crystal  system  theory  remark  migration energy of the Cl–vacancy pair on Ir sites along [-101] [eV]  migration energy of the Cl–vacancy pair on Ir sites along [1-21] [eV]  Cl interstitial/interstitialcy migration energy, [-101] direction [eV]  Cl interstitial/interstitialcy migration energy, [1-21] direction [eV]
Cl diffusion along the coincidence interface of Ir(111) with two sheets of graphene  13:16 coincidence cell, 13.9° rotation, graphene strained -0.5% and -0.5%  RPBE+D4  the same calculation in r2SCAN missed its lab check; an idealized interface; its electronic state is unsure; its dispersion energy is unsure  2.13  2.13  0.59  0.59